Co4TiGe6 [I-42m], (100) face, d_slab = 9.1 Å; GGA-PBEsol; surface energy γ: 1.9 J m-2
Ag3CuIn [Pnma], (100) surface, 7.0 Å film; r²SCAN; mean nearest-neighbour (NN) spacing: 2.678 angstrom; slab thickness d between the centres of the outermost atoms: 6.200 angstrom; smallest interatomic separation: 2.422 angstrom
Sn3IrLa [I4mm], (100) face, d_slab = 11.9 Å; r²SCAN; theoretical energy band gap: 0.0 eV
BaLa3In2 [Pmc21]; GGA-PBEsol; density of electronic states g(E) within roughly 0.4 eV on either side of the Fermi level: 1.080 states/eV per atom
RhZnLaGe2 [I-4m2]; r2SCAN+SOC; cell volume per atom: 19 Å^3/atom
Sc2GeSb2Te7 [P-3m1]; LDA; theoretical largest spacing between adjacent energy levels near the Fermi level: 0.272 eV; theoretical occupied-unoccupied gap: 0.272 eV
Ti5IrGa2 [I4/mmm], (100) surface, 6.8 Å film; HSE06 (remark: doubtful: it includes the strain energy of another functional's geometry); surface energy γ: 2.0 J m-2
Pt2RuSc3 [P4/mmm], (110) face, d_slab = 7.0 Å; HSE06; density of electronic states g(E) within roughly 0.2 eV on either side of the Fermi level: 0.484 states/eV per atom
MgHg4Se5 [I-4m2], (100) surface, 8.7 Å film; HSE06; electron affinity (EA): 4.5 eV
NaPbIrH6 [F-43m], Pt substituting for Ir, 1 in 4; r2SCAN+rVV10; energy of substitution: 1.5 eV
Al2LaBaGe2 [P-3m1], (11-20) face, d_slab = 6.4 Å; GGA-PBEsol; density of electronic states g(E) within roughly 0.2 eV on either side of the Fermi level: 0.677 states/eV per atom
Mo3W2Ta3P8 [Pm]; HSEsol; density of electronic states g(E) within roughly 0.4 eV on either side of the Fermi level: 0.331 states/eV per atom
Li2Rb3I5 [Immm], (010) face, d_slab = 12.2 Å; HSE06; electron affinity (EA): 1.7 eV
AlGa4P3As2 [R3m]; MACE-MPA-0 (machine-learned potential); cell volume per atom: 22 Å^3/atom
Al2CrMnB2 [C2/m]; GGA-PBEsol; density: 4.555 g cm⁻³; mean nearest-neighbour (NN) spacing: 2.057 angstrom; lattice parameter a: 5.642 angstrom; cell parameter along the b axis: 5.655 angstrom; cell length c: 8.466 angstrom; β (conventional cell): 99.82 degrees
Au3TlO6 [C2/m]; rVV10 (remark: without LO-TO splitting); highest-frequency Γ mode without LO–TO splitting: 614 1/cm
Al2In4P3As3 [P3m1], substitutional Si on the Al site (SiAl) (site 1 of 2), site fraction 1/8; MGGAC (remark: doubtful: the moment doesn't fit the electron count, so bands are partly filled on this k-mesh); total magnetic moment per cell: 0.753 μ_B; maximum atom-resolved spin moment: 0.120 μ_B
GaInSb2 [Pmn2_1], (010) face, d_slab = 18.0 Å; HSEsol; theoretical energy band gap: 0.8 eV; vs measured: bulk Ga0.5In0.5Sb (alloy, F-43m): band gap 0.43 eV
KCN [Cc], (010) surface, 6.5 Å film; HSE12; ionization energy: 7.3 eV
WLiF6 [Fm-3m], substitutional O on the F site (OF), site fraction 1/24; SOGGA; density of electronic states g(E) within roughly 0.4 eV on either side of the Fermi level: 0.824 states/eV per atom
PoSe3 [Im-3m]; r2SCAN+rVV10 (remark: doubtful: the k-mesh, or the interpolation on it, may be too coarse); density of electronic states g(E) within roughly 0.4 eV on either side of the Fermi level: 0.408 states/eV per atom
Ag2Pd5Zr [I4/mmm], neutral antisite Ag on the Zr sublattice (AgZr), 32-atom simulation cell; SG4; density of electronic states g(E) within roughly 0.4 eV on either side of the Fermi level: 0.556 states/eV per atom
Al3Ga2PAs4 [R3m], (11-20) face, d_slab = 6.0 Å; HSE06; mean nearest-neighbour (NN) spacing: 2.411 angstrom; slab thickness d between the centres of the outermost atoms: 4.487 angstrom; smallest interatomic separation: 2.320 angstrom
ScSr2SbO6 [P2_1/c], (010) face, d_slab = 8.5 Å; r²SCAN; surface energy γ: 1.5 J m-2